Within SevenNet-l3i5+D3(BJ) (machine-learned potential), ordered K<sub>0.25</sub>Na<sub>0.75</sub>NbO<sub>3</sub> [Im-3m] (remark: doubtful: the cell and its end members may not have kept one structure) is found to have a ΔE<sub>mix</sub> vs. Pm-3m KNbO<sub>3</sub> and Pm-3m NaNbO<sub>3</sub> of 0.353 meV per atom.